DFT results

[OFR2] tetragonal intermetallic ScTiNi₂ in P4/mmm, No. 123: density of states within about 0.4 eV of the Fermi level = 0.907 states/eV per atom
[LDA] tetragonal Ti₄NO in I4₁md, No. 109: density of states within about 0.4 eV of the Fermi level = 0.570 states/eV per atom